Computed values

crystal & space group & case & theory & remark & elastic Debye temperature [K] \\
\hline
Sc$_4$SnAsTe$_2$ & P2/m, #10 & using the Sc$_4$GeAsTe$_2$ cell parameters & GGA-PBEsol & - & 330.3 \\
CdPb4Se5 & I4/mmm & - & r²SCAN & - & 194.2 \\
MgCoO$_2$ & P4/mmm, #123 & - & MACE-MPA-0 (machine-learned potential) & not the ground state & 613.1 \\
MgNa2SnSe4 & I-4 & - & r²SCAN & - & 155.4 \\
CoCu$_2$Sn$_4$ & C2/m, #12 & - & GGA-PBEsol & - & 301.2 \\
MnRhCoAl & F$\bar{4}$3m, #216 & - & r²SCAN & - & 510.2 \\
Sn$_3$GeSi$_8$ & Cm, #8 & - & PET-OMat-S (machine-learned potential) & - & 317.1 \\
Pd$_2$InTe & P$\bar{6}$m2, #187 & - & BLYP & - & 197.9 \\
Al$_4$NPAs$_2$ & P$\bar{4}$m2, #115 & - & BEEF-vdW & - & 482.3 \\
Fe$_2$CrMn & Fm$\bar{3}$m, #225 & - & r²SCAN & doubtful & 309.7 \\
strontium thioindate & I422, #97 & - & LDA & - & 260.9 \\
RbPH & P1 & - & HSE & - & 151.6 \\